Simulation summary

We ran LAK on SnHfO4 (No. 11) (P21/m configuration, 40% heteroatomic pairs) (remark: doubtful: it includes the strain energy of another functional's geometry) and found that its formation energy is -2.87 eV atom⁻¹.